{"formula": "aqueous H2O2–F⁻ oxidation of the Si–H bond of SiH2(GeH3)–H as a molecular model of SiGe", "case": "3 extra waters included explicitly, relative to the preassociated etchant at 1 M, multistep oxidation path", "xc": "PBE0-D3(BJ)/SMD//B3LYP-D4", "remark": "this method missed its lab check", "activation free energy at 25 °C (largest rise from the reactants or any earlier minimum) [kJ/mol]": 110.5, "per-bond log10 TST rate (rate in s⁻¹) for 1 M preassociated etchant at T = 25 °C": -6.6}
{"formula": "the aqueous cleavage of the Ga-O bond of GaCl2(H2O)-OGa(OH)2(H2O) (a cluster model of Ga2O3) by water", "case": "3 further explicit waters, in pure water, hydrolysis", "xc": "ωB97M-V/SMD//B3LYP-D4", "remark": "this method missed its lab check; the metal has fewer neighbors than in many solids, so may react far more easily than its film; the metal may hold too few waters; ωB97M-V's barriers on metals are below measured ones; forms with a further bridge, which can be much lower, were left out", "activation free energy at 25 °C (largest rise from the reactants or any earlier minimum) [kJ/mol]": 28.0, "log10(k_Eyring/s⁻¹) per bond at 25 °C in pure water": 7.9}
{"formula": "attack of H3PO4 in water that splits the In–O bond of the anionic indium silicate model cluster [In(OH)3–OSi(OH)3]⁻", "case": "3 added explicit waters, c(etchant) = 1 mol/L, via initial addition of the new group to the metal", "xc": "PBE0-D3(BJ)/SMD//B3LYP-D4", "remark": "this method missed its lab check; a structure keeps a stray imaginary mode; the metal has fewer neighbors than in many solids, so may react far more easily than its film; the metal may hold too few waters; ωB97M-V's barriers on metals are below measured ones; forms with a further bridge, which can be much lower, were left out", "activation free energy at 25 °C (largest rise from the reactants or any earlier minimum) [kJ/mol]": 34.3}
{"formula": "the aqueous oxidation of the Si-Ge bond of Si(OH)3-Ge(GeH3)3 (a cluster model of SiGe) by peracetic acid", "case": "3 further explicit waters, etchant at 1 mol/L, multistep oxidation", "xc": "PBE0-D3(BJ)/SMD//B3LYP-D4", "remark": "this method missed its lab check; ωB97M-V's barriers for Ge and SiGe are far above those from measured etch rates", "activation free energy at 25 °C (largest rise from the reactants or any earlier minimum) [kJ/mol]": 67.0, "log10 k (Eyring, per bond, k in s⁻¹, 25 °C, 1 M etchant)": 1.1}
{"formula": "the aqueous cleavage of the Si-C bond of SiF3-CH=CH2 (a cluster model of a low-k film, as made or after a plasma) by acid hydrolysis with H3O⁺", "case": "3 further explicit waters, etchant at 1 mol/L, associative path", "xc": "ωB97M-V/SMD//B3LYP-D4", "remark": "this method missed its lab check; probably too high, as the hydronium must stay beside the bond", "activation free energy at 25 °C (largest rise from the reactants or any earlier minimum) [kJ/mol]": 148.4, "log10 k (Eyring, per bond, k in s⁻¹, 25 °C, 1 M etchant)": -13.2, "log_10 of the second-order transition-state theory rate constant per bond in M⁻¹ s⁻¹ (25 °C, dilute limit)": -13.2}
{"formula": "cleavage of the Si–N bond of the silicon nitride cluster model Si(NH2)2F-NHSiH3 by H3PO4 in aqueous solution", "case": "6 additional explicit water molecules, 1 M etchant, associative pathway, not the lowest path found", "xc": "ωB97M-V/C-PCM//B3LYP-D4", "remark": "this method missed its lab check; ωB97M-V's Si-N barriers are far below those from measured etch rates", "activation free energy at 25 °C (largest rise from the reactants or any earlier minimum) [kJ/mol]": 48.5}
{"formula": "Si-N bond breaking by H3PO4(aq) in SiCN modeled as a Si(OH)3-N(CH3)SiH3 cluster", "case": "1 M etchant, 3 more waters treated explicitly, associative channel", "xc": "r2SCAN-D4/SMD//B3LYP-D4", "remark": "this method missed its lab check; ωB97M-V's Si-N barriers are far below those from measured etch rates", "activation free energy at 25 °C (largest rise from the reactants or any earlier minimum) [kJ/mol]": 26.7, "log10 k (Eyring, per bond, k in s⁻¹, 25 °C, 1 M etchant)": 8.1}
{"formula": "aqueous cleavage of the Si-O bond of Si(CH=CH2)(CH3)2-OSiH3 (a cluster model of a silylated oxide or low-k film) by OH⁻", "case": "1 M etchant, 3 more waters treated explicitly, associative channel", "xc": "LC-ωPBE-D3(BJ)/SMD//B3LYP-D4", "remark": "this method missed its lab check", "activation free energy at 25 °C (largest rise from the reactants or any earlier minimum) [kJ/mol]": 71.0, "log10 k (Eyring, per bond, k in s⁻¹, 25 °C, 1 M etchant)": 0.3}